Calculated properties

Compound	Space group	Case	Method	Remark	Direct multiphonon capture cross-section at 300 K (electron capture at charge +5) [cm²]
indium gallium zinc oxide	P2/m	oxygen-site nitrogen, ordered cations, at the O site with nearest neighbours 3 In + 1 Zn (d_avg = 2.12 Å), spin moment 0 μB in the +5 charge state and 1 μB in the +4 charge state	r²SCAN + one-dimensional multiphonon theory with HSE06 coupling	it has rearranged away from the named sites; a lower electronic state was found; an unsure charge correction; one charge would lose its carrier to a band; from an extrapolated curve; other routes probably dominate; depends on where the coupling is taken; such values missed their lab check badly, and real capture can be far faster	2.7e-17